Calculated properties

crystal & space group & case & method & remark & near-Fermi-level density of states (DOS, window half-width ≈ 0.2 eV) [states/eV per atom] \\
\hline
(10$\bar{1}$0)-oriented Sr$_{2}$LaTe$_{3}$ surface & P$\bar{3}$m1 & t$_{film}$ = 11.9 Å & r2SCAN+SOC & - & 0.522 \\
TaSi & P213 & (001) surface, 5.0 Å film & hybrid DFT (HSE06) & - & 0.381 \\
(100)-oriented Y$_{6}$CSe$_{3}$S$_{2}$ surface & C2/m & t$_{film}$ = 9.5 Å & DFT (PBEsol) & - & 0.497 \\
TiSe$_{2}$ & P6$_{3}$/mmc & 2D slab, 3-layer & r2SCAN+rVV10 & - & 0.339 \\
Y4RuCu3 & - & (110) film, about 7 Å thick, with Zn for the outermost Cu & hybrid DFT (HSE06) & doubtful & 0.745 \\
(001)-oriented TiTa surface & P4/nmm & t$_{film}$ = 12.9 Å & hybrid DFT (HSE06) & - & 1.224 \\
In$_{6}$GaSn$_{2}$ & C2/m & - & DFT (r2SCAN) & doubtful & 0.401 \\
NbSi$_{2}$C$_{3}$ & Imm2 & - & vdW-DF-cx & - & 0.403 \\